Relaxed structures from a DFT study of an adatom of In on free-standing monolayer 1T-SnS2

They can include metastable forms and reference structures, such as a clean host or a free molecule. Learned potentials proposed many of the starting structures, and made any amorphous part.

A slab (InS72Sn36, charge -1), relaxed in HSE06:
109
Lattice="21.9573 0 0 -10.9787 19.0156 0 0 0 19" pbc="T T F"
S 1.844 1.033 7.018
S 16.454 1.033 7.021
S 20.127 1.057 7.006
S -0.014 4.249 7.018
S 18.311 4.249 7.018
S 3.709 4.254 7.033
S 14.59 4.253 7.033
S -1.83 7.382 7.048
S 9.148 13.679 7.033
S -7.33 16.91 7.05
S 7.291 16.904 7.021
S 11.006 16.904 7.019
S 9.15 1.043 7.069
S 5.501 1.061 7.056
S 12.798 1.06 7.058
S 7.316 4.235 7.068
S 10.982 4.235 7.068
S 1.839 7.403 7.054
S 5.496 7.388 7.067
S 9.149 7.395 7.074
S 12.801 7.388 7.065
S 16.459 7.402 7.052
S -3.673 10.576 7.062
S 0.014 10.577 7.064
S 3.648 10.572 7.067
S 7.329 10.563 7.067
S 10.968 10.563 7.065
S 14.65 10.572 7.063
S -5.486 13.717 7.062
S -1.829 13.735 7.069
S 1.827 13.718 7.067
S 5.487 13.724 7.057
S 12.81 13.724 7.053
S -3.642 16.91 7.065
S -0.016 16.91 7.068
S 3.671 16.91 7.055
Sn -1.83 3.192 8.422
Sn -10.959 19.005 8.423
Sn 7.3 19.005 8.424
Sn 3.67 0.001 8.497
Sn 7.322 -0.001 8.518
Sn 10.976 -0.001 8.521
Sn 14.628 0.001 8.502
Sn 1.876 3.196 8.458
Sn 5.503 3.17 8.512
Sn 9.149 3.169 8.527
Sn 12.795 3.171 8.513
Sn 16.422 3.196 8.46
Sn -3.665 6.348 8.495
Sn 0.005 6.348 8.496
Sn 7.322 6.341 8.528
Sn 10.976 6.341 8.527
Sn 3.667 6.35 8.511
Sn 14.631 6.35 8.51
Sn -5.489 9.512 8.513
Sn -1.83 9.51 8.511
Sn 1.83 9.511 8.516
Sn 5.489 9.509 8.525
Sn 9.149 9.506 8.527
Sn 12.809 9.509 8.522
Sn -7.316 12.676 8.514
Sn -3.659 12.678 8.519
Sn -0.001 12.678 8.521
Sn 3.657 12.676 8.518
Sn 7.313 12.666 8.512
Sn 10.984 12.666 8.509
Sn -9.144 15.837 8.497
Sn -5.488 15.846 8.513
Sn -1.83 15.846 8.522
Sn 1.829 15.846 8.517
Sn 5.484 15.838 8.501
Sn 9.149 15.794 8.459
S -0.052 2.084 9.926
S 18.349 2.085 9.926
S -1.83 5.263 9.928
S -9.166 17.969 9.93
S 5.508 17.97 9.933
S 9.15 18.02 9.927
S 3.682 2.102 9.951
S 7.304 2.107 9.975
S 10.993 2.108 9.976
S 14.616 2.104 9.954
S 1.831 5.308 9.95
S 5.485 5.281 9.968
S 9.149 5.297 9.982
S 12.813 5.281 9.968
S 16.466 5.308 9.95
S -3.674 8.438 9.963
S 0.013 8.437 9.964
S 3.647 8.443 9.973
S 7.331 8.445 9.982
S 10.967 8.445 9.98
S 14.651 8.443 9.97
S -5.489 11.621 9.97
S -1.831 11.632 9.972
S 1.829 11.621 9.973
S 5.491 11.636 9.974
S 9.15 11.625 9.967
S 12.807 11.637 9.971
S -7.339 14.785 9.964
S -3.651 14.784 9.972
S -0.01 14.784 9.975
S 3.679 14.786 9.969
S 7.299 14.776 9.953
S 11 14.776 9.951
S -5.496 17.979 9.966
S -1.83 17.959 9.975
S 1.836 17.979 9.97
In 20.129 1.058 11.994

A slab (InS72Sn36, charge +2, net moment 1 μB), relaxed in rev-vdW-DF2:
109
Lattice="22.0974 0 0 -11.0487 19.1369 0 0 0 19" pbc="T T F"
S 3.747 4.291 7.146
S 14.669 4.29 7.144
S 9.207 13.75 7.146
S 1.818 1.083 7.248
S 5.521 1.063 7.219
S 9.207 1.064 7.219
S 12.893 1.063 7.217
S 16.598 1.083 7.246
S 0.005 4.225 7.246
S 18.411 4.225 7.245
S 7.381 4.257 7.196
S 11.034 4.257 7.196
S -1.841 7.423 7.237
S 1.839 7.442 7.218
S 9.207 7.444 7.194
S 16.576 7.442 7.216
S 5.535 7.456 7.196
S 12.88 7.456 7.195
S -3.68 10.63 7.231
S -0.003 10.63 7.231
S 3.682 10.634 7.219
S 7.361 10.619 7.197
S 11.054 10.619 7.196
S 14.732 10.634 7.218
S -5.526 13.828 7.232
S -1.842 13.823 7.235
S 1.844 13.827 7.232
S 5.525 13.826 7.218
S 12.89 13.827 7.218
S -7.384 17.023 7.239
S -3.688 17.011 7.232
S 0.005 17.011 7.232
S 3.702 17.023 7.238
S 7.394 17.024 7.247
S 11.022 17.024 7.247
S 20.257 1.065 7.31
Sn 1.978 3.27 8.594
Sn 16.438 3.269 8.592
Sn 9.207 15.793 8.595
Sn 3.715 -0.001 8.722
Sn 14.7 -0.001 8.719
Sn -1.842 3.233 8.717
Sn 5.571 3.198 8.683
Sn 9.208 3.193 8.698
Sn 12.845 3.198 8.682
Sn -3.696 6.41 8.718
Sn 0.014 6.41 8.72
Sn 3.713 6.417 8.682
Sn 7.376 6.386 8.687
Sn 11.039 6.386 8.686
Sn 14.703 6.417 8.68
Sn -5.526 9.582 8.708
Sn -1.841 9.583 8.72
Sn 1.843 9.582 8.709
Sn 5.526 9.57 8.698
Sn 9.207 9.559 8.687
Sn 12.889 9.569 8.697
Sn 7.349 12.717 8.683
Sn 11.066 12.717 8.682
Sn -7.356 12.752 8.709
Sn -3.68 12.762 8.721
Sn -0.003 12.762 8.721
Sn 3.674 12.753 8.71
Sn -9.188 15.923 8.721
Sn -5.514 15.943 8.722
Sn -1.841 15.945 8.721
Sn 1.831 15.943 8.721
Sn 5.506 15.923 8.72
Sn -11.013 19.117 8.719
Sn -3.672 19.134 8.71
Sn -0.011 19.134 8.709
Sn 7.33 19.118 8.719
S 7.366 2.129 10.19
S 11.05 2.129 10.19
S 3.671 2.157 10.162
S 14.744 2.157 10.16
S -1.842 5.307 10.206
S 1.861 5.293 10.161
S 5.524 5.317 10.165
S 9.208 5.319 10.177
S 12.891 5.317 10.164
S 16.554 5.293 10.159
S -3.686 8.505 10.206
S 0.003 8.506 10.207
S 3.684 8.506 10.19
S 7.368 8.506 10.178
S 11.048 8.506 10.177
S 14.731 8.505 10.188
S -5.525 11.696 10.203
S -1.841 11.695 10.21
S 1.842 11.696 10.203
S 5.526 11.696 10.19
S 9.208 11.697 10.165
S 12.889 11.696 10.19
S -7.368 14.884 10.208
S -3.684 14.886 10.211
S 0.001 14.886 10.21
S 3.686 14.884 10.207
S 7.396 14.882 10.162
S 11.018 14.882 10.162
S -9.217 18.08 10.208
S -5.524 18.079 10.208
S -1.841 18.076 10.203
S 1.842 18.079 10.207
S 5.533 18.081 10.207
S -0.008 2.124 10.271
S 18.422 2.124 10.269
S 9.207 18.084 10.27
In 20.256 1.067 11.856

A slab (InS72Sn36, charge +1), relaxed in rev-vdW-DF2:
109
Lattice="22.0974 0 0 -11.0487 19.1369 0 0 0 19" pbc="T T F"
S 1.841 1.079 6.949
S 20.253 1.065 6.95
S 3.704 4.269 6.936
S 7.372 4.255 6.949
S 14.709 4.266 6.942
S 9.207 7.442 6.95
S 11.05 10.625 6.949
S 9.204 13.794 6.935
S 11.035 17.003 6.949
S 5.526 1.065 6.953
S 9.21 1.062 6.961
S 12.891 1.063 6.966
S 16.57 1.078 6.962
S 18.4 4.248 6.963
S 0.01 4.25 6.96
S 11.045 4.253 6.952
S -1.842 7.437 6.978
S 1.84 7.445 6.97
S 5.525 7.449 6.956
S 12.888 7.445 6.953
S 16.573 7.442 6.967
S -3.68 10.629 6.976
S -0.001 10.631 6.982
S 3.679 10.634 6.974
S 7.361 10.627 6.956
S 14.734 10.63 6.962
S -5.522 13.82 6.966
S -1.839 13.819 6.978
S 1.841 13.822 6.982
S 5.521 13.821 6.969
S 12.89 13.819 6.953
S -7.371 17.014 6.957
S -3.681 17.009 6.965
S 0.004 17.009 6.975
S 3.687 17.013 6.976
S 7.373 17.004 6.958
Sn 3.697 -0.001 8.437
Sn 7.371 -0.001 8.444
Sn -1.842 3.209 8.404
Sn 1.893 3.219 8.405
Sn 5.543 3.194 8.433
Sn 9.207 3.191 8.441
Sn 12.871 3.194 8.442
Sn 16.519 3.221 8.412
Sn 3.695 6.393 8.442
Sn 7.37 6.382 8.438
Sn 11.045 6.382 8.438
Sn 14.718 6.393 8.442
Sn 9.207 9.563 8.438
Sn 12.889 9.568 8.442
Sn 7.36 12.74 8.441
Sn 11.054 12.74 8.432
Sn -7.362 12.754 8.445
Sn -9.199 15.935 8.438
Sn -5.52 15.945 8.447
Sn 9.207 15.887 8.404
Sn -11.032 19.127 8.395
Sn 7.348 19.127 8.403
Sn 11.043 -0.001 8.453
Sn 14.716 -0.001 8.454
Sn -3.69 6.393 8.456
Sn 0.005 6.393 8.456
Sn -5.526 9.574 8.454
Sn -1.842 9.574 8.465
Sn 1.842 9.574 8.463
Sn 5.525 9.568 8.451
Sn -3.682 12.759 8.46
Sn -0.002 12.759 8.468
Sn 3.678 12.755 8.462
Sn -1.842 15.946 8.459
Sn 1.836 15.945 8.464
Sn 5.515 15.936 8.455
S -0.012 2.115 9.918
S 3.676 2.132 9.914
S 7.363 2.127 9.927
S 11.047 2.129 9.934
S 14.738 2.136 9.926
S 18.431 2.116 9.924
S -1.842 5.293 9.928
S 1.846 5.302 9.924
S 5.526 5.313 9.922
S 9.207 5.316 9.925
S 12.888 5.317 9.925
S 16.567 5.306 9.927
S -3.686 8.501 9.947
S 3.685 8.501 9.941
S 7.369 8.504 9.928
S 11.048 8.505 9.925
S 14.728 8.506 9.935
S -5.529 11.697 9.94
S 5.529 11.695 9.94
S 9.21 11.695 9.921
S 12.888 11.697 9.927
S -7.371 14.888 9.93
S -3.688 14.888 9.942
S 3.688 14.888 9.949
S 7.38 14.888 9.923
S 11.04 14.887 9.914
S -9.224 18.084 9.911
S -5.53 18.077 9.93
S -1.845 18.077 9.939
S 1.843 18.079 9.945
S 5.544 18.085 9.926
S 9.211 18.09 9.918
S -0.001 8.5 9.95
S -1.845 11.695 9.953
S 1.842 11.695 9.953
S -0.002 14.888 9.952
In 20.259 1.061 12.065

A slab (InS72Sn36, net moment 1 μB), relaxed in rev-vdW-DF2:
109
Lattice="22.0974 0 0 -11.0487 19.1369 0 0 0 19" pbc="T T F"
S 1.846 1.06 6.978
S 5.527 1.063 6.992
S 9.207 1.052 6.995
S 12.887 1.063 6.994
S 16.567 1.06 6.98
S 20.255 1.063 6.975
S -0.001 4.258 6.975
S 3.715 4.271 6.963
S 7.364 4.256 6.982
S 11.049 4.256 6.983
S 14.698 4.27 6.965
S 18.414 4.257 6.977
S -1.842 7.428 6.991
S 1.842 7.444 6.986
S 5.527 7.439 6.979
S 9.207 7.442 6.979
S 12.886 7.439 6.98
S 16.571 7.444 6.987
S -3.69 10.637 6.994
S 0.006 10.638 6.994
S 3.673 10.638 6.989
S 7.369 10.632 6.979
S 11.044 10.631 6.979
S 14.74 10.638 6.988
S -5.524 13.815 6.996
S -1.842 13.823 7
S 1.84 13.815 6.998
S 5.522 13.821 6.99
S 9.206 13.785 6.963
S 12.891 13.82 6.988
S -7.378 17.018 6.996
S -3.676 17.015 7
S -0.007 17.015 7.001
S 3.694 17.018 6.999
S 7.36 17.008 6.979
S 11.053 17.008 6.978
Sn -1.842 3.211 8.423
Sn 1.891 3.219 8.433
Sn 16.522 3.219 8.435
Sn 9.207 15.889 8.434
Sn -11.031 19.126 8.424
Sn 7.347 19.126 8.425
Sn 3.695 0 8.479
Sn 7.369 -0.002 8.483
Sn 11.044 -0.002 8.484
Sn 14.718 -0.001 8.482
Sn 5.54 3.193 8.469
Sn 9.207 3.19 8.476
Sn 12.873 3.192 8.471
Sn -3.69 6.391 8.474
Sn 0.006 6.391 8.473
Sn 3.693 6.392 8.465
Sn 7.369 6.381 8.467
Sn 11.044 6.381 8.468
Sn 14.72 6.392 8.467
Sn -5.525 9.573 8.476
Sn -1.842 9.573 8.479
Sn 1.841 9.573 8.476
Sn 5.524 9.569 8.471
Sn 9.207 9.565 8.466
Sn 12.889 9.569 8.471
Sn 7.359 12.743 8.467
Sn 11.054 12.743 8.466
Sn -7.363 12.756 8.478
Sn -3.682 12.759 8.483
Sn -0.002 12.759 8.484
Sn 3.679 12.756 8.479
Sn -9.201 15.936 8.477
Sn -5.522 15.946 8.485
Sn -1.842 15.946 8.488
Sn 1.837 15.946 8.487
Sn 5.516 15.936 8.48
S -0.026 2.112 9.946
S 18.44 2.113 9.947
S -1.842 5.297 9.946
S 1.845 5.322 9.949
S -9.226 18.084 9.95
S 9.207 18.103 9.947
S 3.688 2.129 9.953
S 7.356 2.125 9.965
S 11.056 2.125 9.966
S 14.725 2.129 9.955
S 5.523 5.317 9.951
S 9.206 5.327 9.957
S 12.89 5.318 9.953
S 16.568 5.323 9.951
S -3.692 8.497 9.966
S 0.008 8.497 9.966
S 3.676 8.5 9.959
S 7.373 8.501 9.955
S 11.04 8.502 9.955
S 14.737 8.501 9.96
S -5.525 11.694 9.966
S -1.842 11.701 9.97
S 1.841 11.694 9.967
S 5.526 11.702 9.961
S 9.207 11.695 9.95
S 12.888 11.703 9.96
S -7.379 14.88 9.969
S -3.678 14.88 9.973
S -0.007 14.88 9.975
S 3.694 14.88 9.972
S 7.364 14.877 9.953
S 11.05 14.877 9.952
S -5.529 18.086 9.972
S -1.843 18.074 9.973
S 1.844 18.086 9.974
S 5.542 18.084 9.952
In 20.253 1.064 12.037

A slab (InS72Sn36, charge -1), relaxed in r2SCAN+rVV10:
109
Lattice="21.931 0 0 -10.9655 18.9928 0 0 0 19" pbc="T T F"
S 1.916 1.105 7.014
S 20.017 1.105 7.013
S 10.967 16.78 7.015
S 5.49 1.073 7.073
S 9.16 1.06 7.094
S 12.773 1.061 7.094
S 16.442 1.074 7.073
S 0.001 4.213 7.096
S 3.676 4.216 7.072
S 7.323 4.227 7.085
S 10.967 4.205 7.088
S 14.61 4.227 7.085
S 18.257 4.216 7.072
S -1.807 7.397 7.098
S 1.809 7.397 7.098
S 5.5 7.402 7.093
S 9.126 7.394 7.088
S 12.807 7.394 7.088
S 16.433 7.402 7.093
S 0.001 10.536 7.105
S 7.306 10.53 7.095
S 10.967 10.539 7.087
S 14.627 10.53 7.095
S -3.653 10.552 7.105
S 3.655 10.552 7.106
S -5.463 13.728 7.101
S -1.84 13.725 7.106
S 1.842 13.725 7.106
S 5.465 13.728 7.101
S 9.152 13.701 7.075
S 12.781 13.701 7.075
S -7.316 16.885 7.099
S -3.655 16.86 7.101
S 0.001 16.881 7.106
S 3.656 16.86 7.101
S 7.317 16.885 7.099
Sn 0.001 -0.001 8.336
Sn 3.689 0.02 8.523
Sn 18.244 0.021 8.522
Sn 1.863 3.183 8.521
Sn 5.504 3.177 8.547
Sn 16.429 3.177 8.548
Sn 20.07 3.183 8.521
Sn 9.14 15.788 8.523
Sn 12.792 15.788 8.524
Sn 7.322 0.001 8.563
Sn 10.967 0 8.569
Sn 14.611 0.001 8.563
Sn 9.144 3.167 8.56
Sn 12.789 3.167 8.56
Sn -3.66 6.339 8.561
Sn 0.001 6.337 8.569
Sn 3.663 6.339 8.561
Sn 7.316 6.334 8.56
Sn 10.966 6.331 8.557
Sn 14.617 6.334 8.56
Sn -5.482 9.496 8.569
Sn -1.826 9.498 8.572
Sn 1.829 9.498 8.572
Sn 5.484 9.496 8.569
Sn 9.138 9.491 8.561
Sn 12.795 9.491 8.561
Sn 10.966 12.638 8.55
Sn -7.305 12.652 8.564
Sn -3.653 12.661 8.573
Sn 0.001 12.662 8.575
Sn 3.655 12.661 8.574
Sn 7.307 12.652 8.564
Sn -5.476 15.824 8.572
Sn -1.825 15.826 8.574
Sn 1.827 15.826 8.574
Sn 5.478 15.824 8.572
S 0.001 2.108 9.978
S 3.651 2.108 10.004
S 7.309 2.133 10.029
S 10.967 2.111 10.032
S 14.624 2.133 10.029
S 18.282 2.108 10.004
S -1.812 5.248 10.023
S 1.814 5.248 10.024
S 5.502 5.263 10.028
S 9.127 5.269 10.028
S 12.806 5.269 10.028
S 16.431 5.263 10.028
S 0.001 8.438 10.041
S 7.312 8.44 10.033
S 14.621 8.44 10.032
S -3.654 8.456 10.039
S 3.656 8.455 10.039
S 10.967 8.454 10.029
S -5.469 11.598 10.041
S -1.841 11.598 10.044
S 1.843 11.598 10.044
S 5.471 11.598 10.041
S 9.159 11.597 10.031
S 12.774 11.597 10.031
S -7.325 14.799 10.027
S -3.657 14.773 10.043
S 0.001 14.788 10.045
S 3.659 14.773 10.043
S 7.328 14.799 10.027
S 10.967 14.777 10.006
S -9.139 17.939 9.98
S -5.513 17.938 10.026
S -1.814 17.931 10.04
S 1.815 17.93 10.041
S 5.515 17.938 10.026
S 9.141 17.939 9.98
In 0 0.002 11.987

A slab (InS72Sn36, charge -1), relaxed in rev-vdW-DF2:
109
Lattice="22.0974 0 0 -11.0487 19.1369 0 0 0 19" pbc="T T F"
S 1.932 1.114 6.983
S 20.168 1.114 6.983
S 11.05 16.907 6.984
S 5.537 1.086 7.055
S 9.233 1.073 7.088
S 12.866 1.072 7.088
S 16.563 1.085 7.054
S 0.001 4.25 7.071
S 11.049 4.237 7.089
S 3.71 4.25 7.054
S 7.382 4.261 7.081
S 14.717 4.261 7.079
S 18.39 4.25 7.053
S 9.195 7.449 7.089
S 12.903 7.449 7.088
S -1.821 7.456 7.085
S 1.824 7.456 7.086
S 5.547 7.458 7.088
S 16.553 7.458 7.086
S -3.682 10.631 7.098
S 0.001 10.616 7.099
S 3.684 10.631 7.099
S 7.363 10.605 7.089
S 11.049 10.614 7.08
S 14.736 10.605 7.087
S -5.502 13.83 7.086
S -1.853 13.828 7.099
S 1.856 13.828 7.1
S 5.504 13.83 7.088
S 9.222 13.8 7.056
S 12.877 13.8 7.055
S -7.367 17.01 7.072
S -3.679 16.987 7.087
S 0.001 17.01 7.099
S 3.681 16.987 7.087
S 7.369 17.011 7.073
Sn 0.001 0 8.321
Sn 3.719 0.02 8.512
Sn 18.38 0.02 8.512
Sn 1.878 3.209 8.511
Sn 20.221 3.209 8.511
Sn 9.209 15.906 8.514
Sn 12.891 15.906 8.513
Sn 7.378 0 8.57
Sn 11.05 0 8.582
Sn 14.721 0 8.57
Sn 5.548 3.202 8.555
Sn 9.214 3.191 8.577
Sn 12.885 3.191 8.577
Sn 16.551 3.202 8.554
Sn -3.688 6.388 8.568
Sn 0.001 6.386 8.571
Sn 3.69 6.387 8.57
Sn 7.371 6.382 8.577
Sn 11.05 6.378 8.581
Sn 14.728 6.382 8.576
Sn -5.523 9.568 8.581
Sn -1.84 9.57 8.583
Sn 1.842 9.57 8.584
Sn 5.525 9.568 8.583
Sn 9.207 9.562 8.578
Sn 12.892 9.562 8.576
Sn -7.36 12.747 8.57
Sn 7.362 12.747 8.571
Sn 11.05 12.731 8.555
Sn -3.68 12.756 8.583
Sn 0.001 12.757 8.59
Sn 3.682 12.756 8.585
Sn -5.517 15.943 8.572
Sn -1.839 15.946 8.584
Sn 1.841 15.946 8.584
Sn 5.519 15.943 8.573
S 0.001 2.123 9.977
S 3.674 2.121 10.018
S 18.425 2.121 10.017
S -1.822 5.283 10.043
S 1.824 5.283 10.043
S -7.383 14.915 10.044
S 7.385 14.916 10.045
S 11.05 14.895 10.018
S -9.209 18.075 9.978
S -5.56 18.073 10.044
S 5.562 18.074 10.044
S 9.211 18.075 9.979
S 7.362 2.148 10.059
S 11.05 2.126 10.068
S 14.737 2.149 10.059
S 5.543 5.3 10.059
S 9.193 5.306 10.067
S 12.907 5.306 10.066
S 16.556 5.3 10.058
S -3.682 8.519 10.069
S 0.001 8.499 10.069
S 3.684 8.519 10.071
S 7.367 8.505 10.068
S 11.05 8.523 10.067
S 14.733 8.505 10.067
S -5.511 11.686 10.07
S -1.857 11.685 10.076
S 1.858 11.685 10.077
S 5.513 11.687 10.071
S 9.23 11.687 10.059
S 12.869 11.686 10.059
S -3.687 14.887 10.069
S 0.001 14.903 10.076
S 3.689 14.887 10.07
S -1.828 18.066 10.07
S 1.83 18.066 10.071
In -0.001 0.002 12.017
